{"formula": "Cu3BiS4", "sg": "#121", "xc": "LDA", "remark": "doubtful: it includes the strain energy of another functional's geometry", "E_form [eV per atom]": -0.3}